Simulation summary

bilayer with HfS2 below and HfSSe above, AbC AcB stacking, HfSSe layered S-Hf-Se from the bottom, sites labeled bottom to top, uppercase for anions and lowercase for cations, strained to the same lattice parameter by HSE06 on r2SCAN+rVV10 geometries (remark: not checked against measurements) -> VBM at Γ relative to the vacuum level above -6.283 eV, layer 1 contribution to the VBM (layers counted from the bottom) 0.00 %, layer 2 contribution to the VBM (layers counted from the bottom) 100 %, CBM at M vs. vacuum (top surface) -4.920 eV, share of the CBM partial charge density in layer 1 from the bottom 74 %, share of the CBM partial charge density in layer 2 from the bottom 26 %
monolayer PtSSe on monolayer PtS2, S-Pt-Se from the bottom, in AbC BcA stacking, sites labeled bottom to top, uppercase for anions and lowercase for cations, strained to the same lattice parameter by HSE06 on r2SCAN+rVV10 geometries (remark: not checked against measurements) -> VBM relative to the vacuum level above (at 0.25 of the way from Γ to K) -5.713 eV, layer 1 contribution to the VBM (layers counted from the bottom) 41 %, layer 2 contribution to the VBM (layers counted from the bottom) 59 %, conduction band minimum at 0.73 of the way along Γ–K relative to the top vacuum level -3.961 eV, share of the CBM partial charge density in layer 1 from the bottom 20 %, share of the CBM partial charge density in layer 2 from the bottom 80 %
monolayer ZrSSe on monolayer SnSe2, Se-Zr-S from the bottom, in AbC AbC stacking, sites labeled bottom to top, uppercase for anions and lowercase for cations, strained to the same lattice parameter by HSE06 on r2SCAN+rVV10 geometries (remark: not checked against measurements) -> VBM with respect to the top-side vacuum level (at 0.22 of the way from Γ to M) -6.355 eV, layer 1 contribution to the VBM (layers counted from the bottom) 99 %, layer 2 contribution to the VBM (layers counted from the bottom) 1 %, CBM at M vs. vacuum (top surface) -5.018 eV, share of the CBM partial charge density in layer 1 from the bottom 47 %, share of the CBM partial charge density in layer 2 from the bottom 53 %
bilayer of H-MoSeTe (Te-Mo-Se from the bottom) on H-MoSeTe (Se-Mo-Te from the bottom) in AbA CbC stacking, stacking sequence read from the bottom up, capital letters denote anions by rev-vdW-DF2 (remark: not checked against measurements) -> vacuum-aligned VBM (upper-side vacuum) -5.715 eV, conduction band edge with respect to the vacuum level above the slab -4.519 eV
2D PbSnSeTe sheet with the SnS prototype structure, Sn and Te on the upper face and Pb and Se on the lower face, initialized with a polar distortion and relaxed by LDA (remark: not checked against measurements; it has no polar well) -> vacuum-aligned VBM (upper-side vacuum) -4.299 eV, conduction band edge with respect to the vacuum level above the slab -3.793 eV
monolayer HfSSe on monolayer HfSe2, S-Hf-Se from the bottom, in AbC AbC stacking, sites labeled bottom to top, uppercase for anions and lowercase for cations, strained to the same lattice parameter by rev-vdW-DF2 with spin-orbit coupling (remark: not checked against measurements) -> VBM at Γ relative to the vacuum level above -5.395 eV, layer 1 contribution to the VBM (layers counted from the bottom) 99 %, layer 2 contribution to the VBM (layers counted from the bottom) 1 %, CBM at M vs. vacuum (top surface) -5.235 eV, share of the CBM partial charge density in layer 1 from the bottom 45 %, share of the CBM partial charge density in layer 2 from the bottom 55 %
an α-In2Se3-type monolayer of GaInTe3 (Te-Ga-Te-In-Te from the bottom), relaxed from a polar start, fourfold metal below and sixfold above by LDA (remark: not checked against measurements) -> vacuum-aligned VBM (upper-side vacuum) -5.428 eV, conduction band edge with respect to the vacuum level above the slab -5.268 eV
PtSe2 monolayer on a polar single-layer CuBiP2S6 substrate, √3×√3 supercell stacked on 1×1 with a 30° rotation, lattice mismatch taken up by the polar layer, whose dipole points towards the PtSe2 on its side with Cu by r2SCAN+rVV10 (remark: not checked against measurements) -> valence band maximum relative to the vacuum above (at 0.40 of the way from Γ to M in the supercell's folded zone) -5.872 eV, layer 1 contribution to the VBM (layers counted from the bottom) 28 %, layer 2 contribution to the VBM (layers counted from the bottom) 72 %, conduction band minimum relative to the vacuum above (at 0.71 of the way from Γ to K in the supercell's folded zone) -4.378 eV, share of the CBM partial charge density in layer 1 from the bottom 6 %, share of the CBM partial charge density in layer 2 from the bottom 94 %
van der Waals heterostructure of monolayer SnSe2 on polar monolayer In2Te3 (α-In2Se3 structure), 2×2 overlayer on a (√3×√3)R30° polar substrate strained to fit, tetrahedral side up, substrate P↑ (toward SnSe2) by HSE06 on r2SCAN+rVV10 geometries (remark: not checked against measurements; rough, as the gap is nearly or fully closed) -> valence band maximum relative to the vacuum above (at 0.50 of the way from Γ to K in the supercell's folded zone) -5.165 eV, layer 1 contribution to the VBM (layers counted from the bottom) 100 %, layer 2 contribution to the VBM (layers counted from the bottom) 0.00 %, conduction band edge position at the folded-zone centre, referred to the vacuum above the upper surface -5.112 eV, share of the CBM partial charge density in layer 1 from the bottom 1 %, share of the CBM partial charge density in layer 2 from the bottom 99 %
AbA Ba-stacked BP on WSSe, with the WSSe atomic planes S, W, Se from the bottom up, sites labeled bottom to top, uppercase for anions and lowercase for cations, strained to the same lattice parameter by r2SCAN+rVV10 (remark: not checked against measurements) -> Ev(K) vs. top-surface vacuum level -5.246 eV, layer 1 contribution to the VBM (layers counted from the bottom) 100 %, layer 2 contribution to the VBM (layers counted from the bottom) 0.00 %, CBM at K vs. vacuum (top surface) -4.218 eV, share of the CBM partial charge density in layer 1 from the bottom 5 %, share of the CBM partial charge density in layer 2 from the bottom 95 %
bilayer of α-In2Se3-type Ga2Te3 (fourfold side down) on α-In2Se3-type Ga2Te3 (fourfold side up) in AcBbA BaAcB stacking, stacking sequence read from the bottom up, capital letters denote anions by rev-vdW-DF2 (remark: not checked against measurements; rough, as the gap is nearly or fully closed; a layer's own planes slip at some shifts, so it may keep its form only by symmetry) -> vacuum-aligned VBM (upper-side vacuum) -5.262 eV, conduction band edge with respect to the vacuum level above the slab -5.158 eV
Ga2S2Se quintuple layer of α-In2Se3 type (S-Ga-Se-Ga-S from the top), optimized from a polar initial structure, lower metal tetrahedrally and upper metal octahedrally coordinated by r2SCAN+rVV10 (remark: not checked against measurements) -> VBM with respect to the top-side vacuum level (at 0.16 of the way from Γ to M) -6.509 eV, E_CBM(Γ) − E_vac (top side) -5.104 eV